Computed values

SrYAlSe4 (space group P21/m) by r²SCAN+rVV10 shifted to the HSE06 gap -> calculated absorption onset energy minus bandgap 1.09 eV, photon energy hν at the 10 per micron onset of direct absorption 3.72 eV, direct-transition absorption coefficient α(589 nm) 0.00 per μm, ideal solar cell efficiency η (thickness L = 0.5 μm, direct absorption) 3.3 %